{"compound": "Al12Si(001) slab", "space_group": "No. 204", "system": "film thickness 11.4 Å", "method": "rev-vdW-DF2", "work function [eV]": 4.19}